Simulation summary

DFT (PBEsol) gives intermetallic K5Sr2Bi3 (I4/mmm) an a of 5.752 Å, a c of 25.87 Å, a density ρ of 3.871 g cm⁻³, a nearest-neighbor distance averaged over all atoms of 3.570 Å and a minimum nearest-neighbour distance of 3.392 Å.

DFT (PBEsol) gives NiAs-type CrTe (P63/mmc) an a of 4.057 Å, a c of 6.040 Å, a density ρ of 6.929 g cm⁻³, a nearest-neighbor distance averaged over all atoms of 2.787 Å and a minimum nearest-neighbour distance of 2.787 Å. When it is measured, a = 3.98, c = 6.21 Å (NiAs type (B8)).

DFT (PBE) predicts that Sb on the Te site (Sb_Te) (next to 5 Mn and 1 Ni) in manganese nickel telluride (Mn3NiTe4) (P2/m) (doped with 12.5% antimony) has an a of 5.696 Å, a unit-cell edge length b of 4.093 Å, a c of 7.241 Å, an average nearest-neighbor distance at the 6-coordinate dopant site of 2.752 Å and an atomic volume change ΔΩ/Ω0 of -1.565 %.

DFT (PBEsol) gives YSc4N5 (C2/m) an a of 10.68 Å, a unit-cell edge length b of 3.220 Å and a c of 7.900 Å.

DFT (LDA) gives cobalt nickel silicide (Co2NiSi6) (Immm) an a of 3.748 Å, a unit-cell edge length b of 5.300 Å, a c of 11.23 Å, a density ρ of 5.137 g cm⁻³, a nearest-neighbor distance averaged over all atoms of 2.286 Å and a minimum nearest-neighbour distance of 2.280 Å.

DFT (PBE) predicts that ordered In0.5Al0.5N (Pmc21) has an a of 3.321 Å, a unit-cell edge length b of 5.812 Å, a c of 5.421 Å, a density ρ of 5.391 g cm⁻³, a nearest-neighbor distance averaged over all atoms of 1.973 Å and a minimum nearest-neighbour distance of 1.899 Å.

DFT (PBE) predicts that zinc-blende CdS (F-43m) has an a of 5.938 Å. Measurements on CdS (F-43m) find a = 5.82 Å (cubic, X-ray diffraction).

DFT (PBE) gives Cd on the Ru site (Cd_Ru) in bismuth ruthenium iron oxide (Bi2RuFeO6) (R3) (sublattice concentration 1/4) (remark: not the ground state; doubtful) an a of 5.710 Å, a c of 14.23 Å, an average nearest-neighbor distance at the 6-coordinate dopant site of 2.314 Å and an atomic volume change ΔΩ/Ω0 of 4.372 %.

DFT (PBEsol) predicts that B on the N site (B_N) in C1 Hf2 Mo2 N1 (Cmmm) (sublattice concentration 1/4) has an a of 6.968 Å, a unit-cell edge length b of 7.645 Å, a c of 3.140 Å, an average nearest-neighbor distance at the 6-coordinate dopant site of 2.221 Å and an atomic volume change ΔΩ/Ω0 of 1.381 %.

DFT (PBEsol) gives cesium lead oxide (Cs2PbO3) (Cmcm) an a of 11.24 Å, a unit-cell edge length b of 7.733 Å and a c of 6.064 Å.

DFT (PBEsol) predicts that Ag on the Ge site (Ag_Ge) in Ge1 Mg1 N4 Pb2 (I-4) (sublattice concentration 1/4) has an a of 5.031 Å, a c of 9.693 Å, an average nearest-neighbor distance at the 4-coordinate dopant site of 2.237 Å and an atomic volume change ΔΩ/Ω0 of 0.843 %.

DFT (PBEsol) predicts that rock-salt SnAs has an a of 5.709 Å, a density ρ of 6.913 g cm⁻³, a nearest-neighbor distance averaged over all atoms of 2.854 Å and a minimum nearest-neighbour distance of 2.854 Å. Measurements on it find a = 5.68 Å (rock-salt).

rev-vdW-DF2 predicts that In on the Mo site (In_Mo) in Mo1 Se2 Ta1 Te2 (P3m1) (sublattice concentration 1/4) has an a of 3.560 Å, a c of 13.38 Å, an average nearest-neighbor distance at the 6-coordinate dopant site of 2.850 Å and an atomic volume change ΔΩ/Ω0 of 3.074 %.

DFT (PBEsol) predicts that ordered Ta0.25Nb0.75As0.5P0.5 (Cm) has an a of 11.95 Å, a unit-cell edge length b of 3.358 Å, a c of 6.792 Å and a conventional unit cell angle β of 106.5 degrees.

DFT (PBE) predicts that As2 Ga1 In2 P1 (I-4m2) has an a of 4.216 Å, a c of 17.94 Å, a density ρ of 5.001 g cm⁻³, a nearest-neighbor distance averaged over all atoms of 2.551 Å and a minimum nearest-neighbour distance of 2.520 Å.

DFT (PBEsol) gives S on the As site (S_As) in As4 Ge1 Rb2 Zn3 (C222) (doped with 12.5% sulfur) an a of 5.822 Å, a unit-cell edge length b of 14.33 Å, a c of 5.817 Å, an average nearest-neighbor distance at the 4-coordinate dopant site of 2.515 Å and an atomic volume change ΔΩ/Ω0 of 0.399 %.

DFT (PBEsol) gives rock-salt GaTe an a of 5.799 Å.

DFT (r2SCAN) gives Ge substituting for Al (next to 6 Al and 6 V) in TiV3Al2C2 (P3m1) (1 in 8) an a of 2.924 Å, a c of 13.21 Å, an average nearest-neighbor distance at the 12-coordinate dopant site of 2.809 Å and an atomic volume change ΔΩ/Ω0 of -0.281 %.

DFT (r2SCAN) gives ordered Hf0.25Zr0.5Ti0.25Si2 (Cm) an a of 14.48 Å, a unit-cell edge length b of 3.641 Å and a c of 7.279 Å.

PBE+D3(BJ) gives Bi3SbSeTe5 (Cm) an a of 20.21 Å, a unit-cell edge length b of 4.318 Å, a c of 7.474 Å, a density ρ of 7.523 g cm⁻³, a nearest-neighbor distance averaged over all atoms of 3.010 Å and a conventional unit cell angle β of 97.12 degrees.

DFT (PBE) gives intermetallic Fe4CoNi3 (Cmmm) an a of 5.054 Å, a unit-cell edge length b of 14.24 Å and a c of 2.515 Å.

DFT (PBE) gives Zn on the Si site (Zn_Si) (next to 6 Si, 2 Ta, 1 Ti and 3 W) in titanium tungsten tantalum silicide (TiW2TaSi4) (Pmm2) (doped with 12.5% zinc) an a of 2.973 Å, a unit-cell edge length b of 7.980 Å, a c of 5.153 Å, an average nearest-neighbor distance at the 12-coordinate dopant site of 2.845 Å and an atomic volume change ΔΩ/Ω0 of 0.219 %.

DFT (PBE) gives Si on the Al site (Si_Al) in ordered AlP0.5Sb0.5 (P-4m2) (sublattice concentration 1/16) an a of 4.146 Å, a c of 5.828 Å, an average nearest-neighbor distance at the 4-coordinate dopant site of 2.501 Å and an atomic volume change ΔΩ/Ω0 of -0.370 %.

DFT (PBE) gives Mg on the Si site (Mg_Si) (site 1 of 5) in C1 Si5 (C2/m) (sublattice concentration 1/20) an a of 19.16 Å, a unit-cell edge length b of 3.504 Å, a c of 6.339 Å, an average nearest-neighbor distance at the 4-coordinate dopant site of 2.633 Å and an atomic volume change ΔΩ/Ω0 of -1.688 %.